Calculated properties

Calculations on ZrTiGe2O8 (Immm) with WC (remark: doubtful: it includes the strain energy of another functional's geometry) yield a mixing enthalpy with respect to Cmmm TiGeO₄ and Cmmm ZrGeO₄ of 5.796 meV/atom.